formula; space group; theory; remark; formation energy from the elements [eV/atom]; experiment
CdHgSe₂; P3m1, no. 156; PBE+D3(BJ); -; -0.37; -
fluorite-type PtSn₂; -; PW91; -; -0.44; -
C₄HfNb₂Ta; P4/mmm, no. 123; MACE-MPA-0 (machine-learned potential); -; -0.71; -
L12 CuPt₃; Pm-3m, no. 221; PET-OMat-S (machine-learned potential); -; -0.11; -
Al₃Ba₂H₃Si₃Sr; R3, no. 146; PBEsol; -; -0.48; -
MoN₃W₂; P-6m2, no. 187; PBEsol; -; -0.37; -
CdMgSSe; R3m; PET-OMAD-S (machine-learned potential); -; -0.94; -
CHf₂Ru; P6₃/mmc, no. 194; PBE; doubtful: it includes the strain energy of another functional's geometry; -0.58; -
Al₄AsPSb₂; I-42m, no. 121; LDA; doubtful: it includes the strain energy of another functional's geometry; -0.30; -
Lu₂O₈PV; I-4m2, no. 119; LDA; -; -3.31; -
IrPtNiAl3; P4mm; SevenNet-l3i5 (machine-learned potential); -; -0.87; -
B₂Mo; P6₃/mmc, no. 194; PBEsol; -; -0.37; B2Mo (hexagonal, P6/mmm): formation enthalpy -96.3 kJ/mol (298 K)